Formula, Symmetry, System, Theory, Remark, Result
aqueous cleavage of the Si-As bond of SiH2(OH)-AsH2 (a cluster model of arsenic-doped silicon) by OH⁻ with N(CH3)4⁺, -, "3 additional explicit water molecules, 1 M preassociated etchant, associative pathway", PBE0-D3(BJ)/SMD//B3LYP-D4, this method missed its lab check, "Gibbs energy barrier at 25 °C (largest rise from the reactants or any minimum reached first) 60.3 kJ/mol; log10 of the Eyring rate per bond in s⁻¹ (25 °C, 1 mol/L of preassociated etchant) 2.2"
RuO2 (ruthenium oxide), P42/mnm, N bound to the Ru vacancy, RPBE on rescaled r²SCAN geometries, "not checked against measurements; run without spin, though r2SCAN would give the crystal moments", log10 of the vacancies per host atom needed to trap half of the N (100 °C) -34.4; log10 of the vacancies per host atom needed to trap half of the N (400 °C) -18.9; log10 of the vacancies per host atom needed to trap half of the N (800 °C) -11.7
polar orthorhombic (Pca21) ZrO2 with Ge on 6.25% of the cation sites and Ce on 6.25% of the cation sites, -, "stress-free, one quasi-random Zr28Ge2Ce2O64 cell, single domain, axis 1 the long one and 3 along the polarization as counted from fluorite", r²SCAN+rVV10, -, clamped-ion piezoelectric constant e33 0.57 C/m²; internal-strain part of the piezoelectric constant e33 -3.36 C/m²; clamped-ion elastic constant C33 430 GPa
substitutional beryllium on an ruthenium site in a-Ru50Ta50, -, average over sites, PBEsol on r²SCAN geometries, not checked against measurements; a learned potential made the glass; only 2 sites gave a value; sites were chosen for an easy hop of the host's atom, binding energy to a neighbouring Ru vacancy (positive if they attract) -0.44 eV; barrier to hop into a neighbouring Ru vacancy 0.66 eV
aqueous-phase Si-N cleavage by HF + HCl in Si(NHSiH3)(NH2)2-NHSiH3 (SiN cluster model), -, "3 additional explicit water molecules, 1 M preassociated etchant, alternative associative pathway, not the lowest path found", ωB97M-V/SMD//B3LYP-D4, this method missed its lab check; ωB97M-V's Si-N barriers are far below those from measured etch rates, Gibbs energy barrier at 25 °C (largest rise from the reactants or any minimum reached first) 31.7 kJ/mol
silicon-rich hydrogenated amorphous silicon nitride (SiN:H) with 13% H (modelled as Si52N56H16), -, "reaction Si-Si + NH3 → Si-NH2 + H-Si of one molecule with one Si-Si bond, at one 2.6 Å bond picked for a low transition state, with the attacked Si bonded to 2 N and 2 Si, and the leaving Si to 1 N and 3 Si at angles of 109°, 112° and 126° to the bond, with the molecule beside it, before it reacts", r²SCAN+rVV10, the glass is a bond-switching model, Bader charge of the attacked Si 2.06 e; Bader charge of the leaving Si 0.93 e; Bader charge of the molecule's N -1.31 e; Bader charge of the transferred H 0.44 e
non-crystalline In–Ga–Zn oxide with [In]:[Ga]:[Zn] = 2:3:1, -, "O atom (neighbours Zn at 1.92 Å (which has 4 O), Ga at 1.95 Å (4 O), In at 2.19 Å (5 O), In at 2.46 Å (6 O); 2.85 Å from the defect) at an O vacancy (charge 0; the missing O was bonded to 1 In and 2 Ga; nearest metals Ga at 1.6 Å, In at 1.7 Å, Ga at 2.2 Å, Zn at 2.9 Å and In at 3.1 Å)", r²SCAN with half a core hole, such values missed their lab check; a learned potential made the glass, shift of the onset of the O K-edge absorption (relative to the same atom without the defect) -0.08 eV; shift of the centroid of the O K-edge absorption (relative to the same atom without the defect) 0.02 eV
otherwise clean GaAs(001) c(4x4)α, -, "reaction C2H5* + H* → C2H6(g) (recombinative desorption) at the two atoms of one dimer (Ga-C2H5 and As-H), at the center dimer of a dimer block, 1.28 nm² supercell", transition-state theory on RPBE//r²SCAN+rVV10, r2SCAN+rVV10 missed its lab check on barriers; the surface rearranged as it relaxed, log10 of the rate constant of crossing the barrier in s⁻¹ (400 °C) 2.9; log10 of the rate constant of crossing the barrier in s⁻¹ (550 °C) 4.7; log10 of the rate constant of crossing the barrier in s⁻¹ (700 °C) 6.0